Computed values

[PET-OMat-S (machine-learned potential)] Fe5Co [P4/mmm, #123], Ni_Co, 1 out of 4: substitution energy = 0.26 eV
[vdW-DF] AuAg8 [I4/mmm], (100) surface, 4.3 Å film (remark: doubtful): density of electronic states g(E) within roughly 0.2 eV on either side of the Fermi level = 0.275 states/eV per atom
[GGA-PBEsol] Sr3PdSn3Bi2 [P31m], neutral Sr vacancy, 27-atom cell: density of electronic states g(E) within roughly 0.4 eV on either side of the Fermi level = 0.450 states/eV per atom
[HSE06] GaAl5N3P3 [P3m1], Hg substituting for Ga, 1 in 4: computed occupied-unoccupied gap = 0.000 eV
[r²SCAN] LaCoAl [C2/m, #12]: density of electronic states g(E) within roughly 0.2 eV on either side of the Fermi level = 0.635 states/eV per atom
[r²SCAN+rVV10] Mo2SSe2Te [R3m, #160]: computed maximum bandgap in the neighbourhood of the Fermi energy = 0.515 eV, computed occupied-unoccupied gap = 0.515 eV
[LDA] Cu2AlBS4 [I-4, #82], Sn_Al, 1 out of 4 (remark: doubtful: it includes the strain energy of another functional's geometry): substitution energy = 3.08 eV
[r²SCAN] Sc8As3PSe4 [R-3m, #166], B_Se (site 1 of 2), 1 out of 8: cell length a = 7.676 Å, lattice constant c = 18.79 Å, average distance from the impurity site to the 6 nearest atoms = 2.501 Å, atomic volume change ΔΩ/Ω0 = -1.547 %
[HSE06] AgCu3Al2(11-20) slab [P3m1, #156], 5.5 Å slab (remark: doubtful: it includes the strain energy of another functional's geometry): surface energy γ = 1.14 J/m²
[r²SCAN+SOC] Ta8Mo [I4/mmm, #139], C_i[0], 27-site supercell (remark: doubtful): density of electronic states g(E) within roughly 0.4 eV on either side of the Fermi level = 1.031 states/eV per atom
[GGA-PBEsol] Ti2CuAl3 [P3m1, #156], Al_Ti[0] (next to 3 Al, 3 Cu and 6 Ti), 24-atom simulation cell, with respect to the elemental phases: E_form = -0.40 eV
[GGA-PBEsol] L12 Ni3Sn [Pm-3m]: density of electronic states g(E) within roughly 0.4 eV on either side of the Fermi level = 0.837 states/eV per atom
[r²SCAN] Ti6SnSb2 [P-62m, #189]: density of electronic states g(E) within roughly 0.2 eV on either side of the Fermi level = 0.597 states/eV per atom
[r²SCAN] Nb3Ti5C8 [R3m, #160], Sc_Ti (site 4 of 5), Sc doping level: 6.67%: density of electronic states g(E) within roughly 0.4 eV on either side of the Fermi level = 0.248 states/eV per atom
[HSE06] AuAg12Sn3 [Amm2, #38]: density of electronic states g(E) within roughly 0.4 eV on either side of the Fermi level = 0.249 states/eV per atom
[HSE06@PBE] TeSe5 [C2], (100) surface, 15.8 Å film: valence band maximum below the vacuum level = 5.84 eV